Computed values

crystal  functional  energy difference ΔE with respect to the starting configuration [eV]
SiC: 4H-SiC with 3 C added, in charge state +1, structure 8c1f50  Ours   (PBEsol)  -5.03